Simulation summary

Compound, Case, Theory, Remark, Result
fivefold site of GaF3(01-12), "ligand transfer F* + SiCl4 → Cl* + SiFCl3, which hands Cl to a top Ga atom (originally bonded to 5 F; already with 1 Cl in place of as many F), 2.01 nm² surface cell", ωB97M-V//r²SCAN+rVV10, r2SCAN+rVV10 missed its lab check on barriers; a higher saddle may lie on the way; other bonds change too; the ligand ends on another atom; the saddle covers only a later part of the step, "overall energy barrier, desorption included (largest energy rise from any state to any later state) 0.33 eV"
perovskite SrTiO3 with 6 Nd for Sr and 6 Al for Ti in 8 formula units, "one quasi-random cell, stress-free, space group Amm2, pseudocubic axes a ≤ b ≤ c", PBEsol on r²SCAN+rVV10 geometries, not checked against measurements, average Born effective charge of Al along the a axis 2.94 e; average Born effective charge of Al along the b axis 3.22 e; mean Born effective charge Z*_cc of Al 3.22 e; average Born effective charge of Ti along the a axis 6.80 e; average Born effective charge of Ti along the b axis 5.22 e; mean Born effective charge Z*_cc of Ti 5.22 e
amorphous In-Ga-Zn oxide (In:Ga:Zn = 2:1:3), "Ga atom (bonded to 4 O; 2.61 Å from the defect) at an O vacancy (charge +2; the missing O was bonded to 3 In and 1 Ga; nearest metals In at 2.2 Å, In at 2.3 Å, In at 2.5 Å, Ga at 2.6 Å and Ga at 3.1 Å)", LAK on r²SCAN geometries, such values missed their lab check; a learned potential made the glass, NQCC C_Q for Ga-71 -12.0 MHz
zircon (ZrSiO4), "Al_Si-P_Si pair, charge 0, atom: O with 1 P at 1.54 Å and 2 Zr at 2.22 to 2.37 Å, 1.5 Å from the defect", r²SCAN ΔSCF, such values missed their lab check, "O 1s XPS chemical shift relative to the defect-free host 1.11 eV; initial-state component of the oxygen 1s XPS chemical shift, referenced to the defect-free host 0.92 eV; screening contribution to the O 1s binding-energy shift with respect to the pristine crystal 0.19 eV"